Calculated properties

At the r2SCAN+D4 level, the point defect Ga_In^0 in ordered InGa0.5Al0.5O3 (P-6m2) (30-atom supercell, referenced to the pure elements) shows a ΔE_f of -0.3 eV. According to r²SCAN, the point defect Mn_Fe in L12 FePd3 (12.5% Mn-doped) has a DOS within ~0.4 eV of E_F of 0.712 states/eV per atom, a spin polarization near E_F of -39.37 %, a net spin magnetic moment per cell of 35.37 μ_B and a maximum local spin moment of 4.106 μ_B. According to SevenNet-0 (machine-learned potential), Sc2InN3 (P-3m1) has a V/N of 12 Å³/atom. At the PET-OMat-S (machine-learned potential) level, a (100)-oriented IrNiSi2 surface (Pmn2_1) (5.2-Å-thick slab) shows a surface energy σ of 1.8 J/m^2.